Computed values

Ge2Sb2S5 in #8, ε_biax = -2% in the (001) plane by MACE-MPA-0 (machine-learned potential) => energy relative to the unstrained cell 3.921 meV/atom, mean in-plane stress, positive in tension -1.234 GPa
AlGaInP3 in #8, +1% [010] uniaxial strain by GFN1-xTB (tight binding) => energy relative to the unstrained cell 0.623 meV/atom, uniaxial stress, positive in tension 0.896 GPa
NiAs-type CrTe, +1% [11-20] uniaxial strain by MACE-MPA-0 (machine-learned potential) => energy relative to the unstrained cell 0.411 meV/atom, uniaxial stress, positive in tension 0.567 GPa
AlGa3N4 in #38, -1% [010] uniaxial strain by GFN1-xTB (tight binding) => energy relative to the unstrained cell 0.565 meV/atom, uniaxial stress, positive in tension -1.444 GPa
YLa5O9 in #156, ε_biax = +1.5% in the (11-20) plane by MACE-MPA-0 (machine-learned potential) => energy relative to the unstrained cell 2.743 meV/atom, mean in-plane stress, positive in tension 1.823 GPa
cubic diamond (C), ε_biax = -0.5% in the (001) plane by SCC-DFTB (tight binding) => energy relative to the unstrained cell 1.156 meV/atom, mean in-plane stress, positive in tension -6.644 GPa
rhombohedral TiBaO3, +0.8% [0001] uniaxial strain by rigid-ion Morse (force field) (remark: doubtful) => energy relative to the unstrained cell 0.766 meV/atom, uniaxial stress, positive in tension 2.416 GPa
β-Si3N4, +1.2% [1-100] uniaxial strain by PET-OMat-S (machine-learned potential) => energy relative to the unstrained cell 1.447 meV/atom, uniaxial stress, positive in tension 3.751 GPa
PtPdAu2 in P2/m, +0.75% uniaxial strain along [100] by EAM (force field) => energy relative to the unstrained cell 0.235 meV/atom, uniaxial stress, positive in tension 0.635 GPa
MoTi in #65, +1.2% [100]/[010] shear strain by EAM (force field) (remark: doubtful: it relaxed to a cell whose proportions differ from the given one's by over 8%) => energy relative to the unstrained cell 0.692 meV/atom, shear stress 1.119 GPa
Sc4AlN5 in #87, -0.75% [001] uniaxial strain by PBEsol => energy relative to the unstrained cell 0.737 meV/atom, uniaxial stress, positive in tension -2.804 GPa
Ga2InN3 in #146, ε_biax = -2.4% in the (0001) plane by SevenNet-0 (machine-learned potential) => energy relative to the unstrained cell 15.28 meV/atom, mean in-plane stress, positive in tension -8.106 GPa
AuPdCoFe in #47, +3% [001]/[100] shear strain by SevenNet-l3i5 (machine-learned potential) => energy relative to the unstrained cell 3.502 meV/atom, shear stress 2.636 GPa
Ga3P2As in #44, +2.4% strain along [001], no Poisson relaxation by PET-OMAD-S+D3(BJ) (machine-learned potential) => energy relative to the unstrained cell 4.187 meV/atom, uniaxial stress, positive in tension 2.737 GPa
CuGaO2 in Pna21, -1.5% biaxial strain in the (100) plane by PBEsol => energy relative to the unstrained cell 3.178 meV/atom, mean in-plane stress, positive in tension -2.923 GPa
ZnHg2Te3 in #44, ε_biax = +0.75% in the (010) plane by LDA => energy relative to the unstrained cell 0.849 meV/atom, mean in-plane stress, positive in tension 0.586 GPa
HfSeTe in #10, -2.4% [100] uniaxial strain by vdW-DF-cx => energy relative to the unstrained cell 1.819 meV/atom, uniaxial stress, positive in tension -0.968 GPa
GeTiO4 in #216, ε_biax = -1.5% in the (001) plane by r2SCAN => energy relative to the unstrained cell 2.510 meV/atom, mean in-plane stress, positive in tension -1.095 GPa
Ti7C3N4 in R3m, +1.5% biaxial strain in the (11-20) plane, other dimensions held by PET-MAD-S 1.6 (machine-learned potential) => energy relative to the unstrained cell 8.457 meV/atom, mean in-plane stress, positive in tension 8.885 GPa
Sn2Si3 in #8, ε_biax = -1% in the (001) plane by PBEsol => energy relative to the unstrained cell 1.930 meV/atom, mean in-plane stress, positive in tension -1.236 GPa
14H-SiC, ε_biax = -1.6% in the (0001) plane by PBEsol (remark: doubtful) => energy relative to the unstrained cell 11.07 meV/atom
hcp Ag in P63/mmc, -1.5% biaxial strain in the (11-20) plane by EAM (force field) => energy relative to the unstrained cell 3.554 meV/atom, mean in-plane stress, positive in tension -2.153 GPa
AgNa3O in #221, (001) in-plane biaxial strain of -2.4%, no out-of-plane cell relaxation by LDA => energy relative to the unstrained cell 6.786 meV/atom, mean in-plane stress, positive in tension -2.548 GPa
tetragonal PbTiO3 in P4mm, +0.8% uniaxial strain along [001] by PBE => energy relative to the unstrained cell -0.017 meV/atom, uniaxial stress, positive in tension 0.228 GPa